Simulation summary

At the r2SCAN with half a core hole level, an O atom (neighbours Ga at 1.88 Å (which has 4 O), Zn at 2.04 Å (4 O), In at 2.11 Å (5 O), Zn at 2.37 Å (4 O); 2.05 Å from the defect) at an O vacancy (charge +2; the missing O was bonded to 2 In and 2 Zn; nearest metals Zn at 2.1 Å, In at 2.3 Å, In at 2.4 Å, Zn at 2.6 Å and Ga at 3.2 Å) in non-crystalline InGaZnO4 (1 eV broadening applied, energy calibrant: measured ZnO peak) (remark: not checked against measurements; a learned potential made the glass) shows a σ_peak (O K-edge absorption, 1st of 3 peaks) of 1.17 Mb, a σ_abs at O K-edge peak 2 of 3 of 0.89 Mb and an O K-edge XANES peak cross-section (peak 3 of 3) of 0.82 Mb.